{"compound": "MoSSe", "space_group": "P3̄m1", "system": "2D sheet, 2 ML", "method": "PBE+D3(BJ)", "electron affinity (EA) [eV]": 3.65}
{"compound": "(100)-oriented tetragonal ZrO₂ surface", "system": "5.4-Å-thick slab", "method": "PBEsol", "electron affinity (EA) [eV]": 2.16, "experiment": "ZrO2 (phase not stated): electron affinity 2.5 eV"}
{"compound": "(112̄0)-oriented ZrNbBSi surface", "space_group": "R3m", "system": "3.4-Å-thick slab", "method": "WC", "electron affinity (EA) [eV]": 3.90}
{"compound": "(110)-oriented Li₂SiO₃ surface", "space_group": "Cmc2₁", "system": "4.7-Å-thick slab", "method": "HSE06@PBE", "electron affinity (EA) [eV]": 1.47}
{"compound": "1T-HfS₂", "space_group": "P3̄m1", "system": "2D sheet, 2 ML", "method": "PBE+D3(BJ)", "electron affinity (EA) [eV]": 5.18}
{"compound": "SnGe₅S₃Se₃", "system": "2D sheet", "method": "rev-vdW-DF2", "remark": "doubtful: the k-points may have missed a band edge, or a crossing of bands", "electron affinity (EA) [eV]": 3.49}
{"compound": "AlP", "system": "2D sheet", "method": "PBEsol", "electron affinity (EA) [eV]": 3.14}
{"compound": "Al2NP", "space_group": "R3m", "system": "(11-20) surface, 8.6 Å film", "method": "PBE+D3(BJ)", "electron affinity (EA) [eV]": 4.29}
{"compound": "(112̄0)-oriented InGaSe₃ surface", "space_group": "R3c", "system": "6.8-Å-thick slab", "method": "PBE", "electron affinity (EA) [eV]": 5.02}
{"compound": "HfZr4Se10", "space_group": "R-3m", "system": "(10-11) surface, 8.5 Å film", "method": "PBEsol", "electron affinity (EA) [eV]": 5.46}
{"compound": "diamond cubic Si", "space_group": "Fd-3m", "system": "(001) surface, 5.4 Å film, hydrogen-capped", "method": "r2SCAN", "electron affinity (EA) [eV]": 3.29}
{"compound": "WMo₂S₆", "system": "neutral Mo-on-W antisite defect (MoW) in a sheet, periodic cell with 36 atoms", "method": "PBEsol", "electron affinity (EA) [eV]": 4.18}
{"compound": "(112̄0)-oriented In₃Ga₂P₃As₂ surface", "space_group": "R3m", "system": "6.1-Å-thick slab", "method": "LDA", "electron affinity (EA) [eV]": 4.88}
{"compound": "(001)-oriented ZrOSe surface", "space_group": "P2₁3", "system": "5.8-Å-thick slab", "method": "HSE03", "electron affinity (EA) [eV]": 3.16}
{"compound": "(112̄0)-oriented ordered HgS₀.₅Se₀.₅ surface", "space_group": "P3m1", "system": "6.4-Å-thick slab", "method": "HSEsol", "electron affinity (EA) [eV]": 4.25}
{"compound": "(101)-oriented Bi₂O₂Se surface", "space_group": "I4/mmm", "system": "3.7-Å-thick slab", "method": "PW91", "electron affinity (EA) [eV]": 3.22}